Relaxed structures from a DFT study of the gas-phase ligand exchange Ta(CH3O)2(CH3)3 + Al(CH3)3 → Ta(CH3O)(CH3)4 + Al(CH3O)(CH3)2

They can include metastable forms and fragments. Learned potentials proposed many of the starting structures.

A free molecule (5 C, 15 H, 2 O and 1 Ta atoms, singlet), relaxed in ωB97X-D3(BJ):
23
pbc="F F F"
Ta 0.037 -0.186 -0.236
C -0.243 1.119 1.481
H 0.253 0.779 2.403
H 0.138 2.127 1.232
H -1.323 1.227 1.684
C -1.367 -1.789 -0.6
H -2.109 -1.778 0.221
H -0.88 -2.777 -0.596
H -1.915 -1.654 -1.547
C 1.691 0.164 -1.584
H 2.277 1.014 -1.185
H 1.353 0.437 -2.596
H 2.366 -0.705 -1.645
C 1.775 -1.766 1.993
H 1.622 -1.097 2.859
H 2.858 -1.832 1.79
H 1.408 -2.772 2.26
O 1.099 -1.284 0.875
C -1.835 2.193 -1.368
H -1.385 2.828 -2.151
H -1.922 2.788 -0.442
H -2.848 1.903 -1.695
O -1.052 1.061 -1.152

A free molecule (5 C, 15 H, 1 O and 1 Ta atoms, singlet), relaxed in ωB97X-D3(BJ):
22
pbc="F F F"
Ta -0.023 -0.126 0.364
C -1.486 -0.979 -0.991
H -1.732 -2.03 -0.772
H -2.415 -0.384 -1.001
H -1.054 -0.949 -2.009
C 0.914 -2.108 0.159
H 1.241 -2.363 -0.863
H 0.207 -2.894 0.484
H 1.804 -2.171 0.813
C -0.393 -0.242 2.474
H 0.568 -0.372 3.006
H -1.014 -1.131 2.689
H -0.901 0.647 2.884
C 1.923 0.553 -0.311
H 1.958 0.417 -1.408
H 2.764 -0.013 0.116
H 2.065 1.627 -0.101
C -0.893 2.539 -1.143
H 0.066 2.845 -1.595
H -1.546 2.135 -1.937
H -1.377 3.426 -0.704
O -0.677 1.572 -0.154

The products' complex (1 Al, 8 C, 24 H, 2 O and 1 Ta atoms, singlet), relaxed in ωB97X-D3(BJ):
36
pbc="F F F"
Ta -0.906 -0.658 0.366
C -1.957 -2.546 0.709
H -2.108 -3.08 -0.245
H -2.944 -2.407 1.177
H -1.363 -3.206 1.364
C -2.778 -0.101 -0.588
H -2.8 0.981 -0.805
H -3.617 -0.338 0.084
H -2.951 -0.647 -1.532
C -1.375 -0.324 2.461
H -0.789 -0.973 3.135
H -2.44 -0.542 2.641
H -1.183 0.727 2.743
C -0.477 0.55 -2.588
H -1.491 0.927 -2.785
H -0.4 -0.488 -2.951
H 0.244 1.168 -3.149
O -0.19 0.61 -1.202
C 1.646 0.264 2.114
H 1.165 0.663 3.02
H 1.852 -0.809 2.259
H 2.606 0.784 1.965
O 0.81 0.458 0.986
Al 1.317 1.386 -0.509
C 1.091 3.315 -0.272
H 0.121 3.573 0.188
H 1.148 3.854 -1.234
H 1.881 3.745 0.369
C 0.551 -2.091 -0.393
H 0.867 -2.769 0.419
H 0.115 -2.718 -1.189
H 1.447 -1.591 -0.794
C 2.966 0.685 -1.313
H 3.685 1.486 -1.556
H 3.487 -0.024 -0.645
H 2.768 0.135 -2.25

The products' complex (1 Al, 8 C, 24 H, 2 O and 1 Ta atoms, singlet), relaxed in ωB97X-D3(BJ):
36
pbc="F F F"
Ta -0.247 0.736 -0.71
C -0.197 1.982 1.078
H 0.235 1.514 1.973
H 0.477 2.802 0.756
H -1.162 2.436 1.351
C -1.334 -0.877 -1.693
H -2.426 -0.749 -1.721
H -1.108 -1.889 -1.328
H -0.96 -0.793 -2.734
C 1.436 1.305 -1.971
H 2.303 1.625 -1.367
H 1.186 2.128 -2.66
H 1.766 0.446 -2.583
C 2.518 -0.838 -0.008
H 2.831 -0.906 -1.059
H 2.726 -1.798 0.489
H 3.091 -0.044 0.495
O 1.128 -0.558 0.069
C -1.732 3.053 -2.378
H -0.916 3.377 -3.047
H -2.041 3.908 -1.753
H -2.589 2.729 -2.991
O -1.297 2.002 -1.569
Al 0.107 -1.417 1.383
C 0.933 -1.03 3.128
H 1.121 0.037 3.332
H 0.293 -1.404 3.948
H 1.899 -1.556 3.233
C -1.687 -0.475 1.131
H -2.196 0.304 0.537
H -1.83 -0.131 2.171
H -2.318 -1.368 0.972
C 0.01 -3.33 0.934
H 1 -3.814 1.014
H -0.644 -3.857 1.652
H -0.378 -3.553 -0.074

The products' complex (1 Al, 8 C, 24 H, 2 O and 1 Ta atoms, singlet), relaxed in ωB97X-D3(BJ):
36
pbc="F F F"
Ta -1.12 0.097 -0.351
C -2.501 0.161 1.326
H -3.407 0.718 1.039
H -2.041 0.669 2.192
H -2.823 -0.845 1.648
C -1.523 2.004 -1.311
H -0.899 2.803 -0.872
H -2.582 2.272 -1.168
H -1.337 1.978 -2.398
C -2.906 -0.527 -1.45
H -2.697 -0.567 -2.533
H -3.761 0.15 -1.296
H -3.217 -1.539 -1.139
C -0.039 -1.48 2.249
H 0.923 -1.751 2.716
H -0.476 -2.39 1.806
H -0.715 -1.1 3.029
O 0.168 -0.495 1.252
C 1.472 1.328 -1.819
H 1.106 2.343 -2.033
H 2.567 1.366 -1.696
H 1.243 0.673 -2.675
O 0.87 0.827 -0.638
Al 1.817 0.138 0.77
C -0.392 -1.705 -1.339
H -0.995 -2.578 -1.039
H -0.483 -1.608 -2.434
H 0.662 -1.91 -1.094
C 2.429 1.543 1.986
H 2.767 1.128 2.953
H 3.29 2.098 1.572
H 1.641 2.283 2.207
C 3.047 -1.292 0.223
H 3.173 -1.335 -0.873
H 4.053 -1.166 0.658
H 2.686 -2.289 0.53

The products' complex (1 Al, 8 C, 24 H, 2 O and 1 Ta atoms, singlet), relaxed in ωB97X-D3(BJ):
36
pbc="F F F"
Ta -0.826 0.239 -0.611
C -1.537 1.017 1.297
H -0.952 0.725 2.18
H -1.688 2.107 1.323
H -2.536 0.541 1.37
C -2.047 -1.489 -1.128
H -2.381 -2.029 -0.225
H -1.465 -2.203 -1.737
H -2.945 -1.214 -1.705
C 0.663 0.524 -2.176
H 0.767 1.559 -2.535
H 0.231 -0.075 -3.003
H 1.663 0.128 -1.952
C 0.249 -2.554 0.683
H 1.253 -2.897 0.976
H -0.097 -3.152 -0.172
H -0.439 -2.693 1.531
O 0.305 -1.181 0.325
C -3.15 1.831 -2.167
H -2.846 2.375 -3.076
H -3.704 2.518 -1.506
H -3.816 0.998 -2.454
O -2.024 1.336 -1.506
Al 1.68 -0.127 1.042
C 1.103 1.723 0.397
H 1.087 2.23 1.379
H 2.032 2.012 -0.126
H 0.317 2.249 -0.171
C 1.608 -0.304 3.001
H 1.893 -1.324 3.317
H 0.629 -0.085 3.458
H 2.34 0.377 3.473
C 3.38 -0.701 0.235
H 3.657 -1.72 0.562
H 3.398 -0.7 -0.867
H 4.201 -0.041 0.569
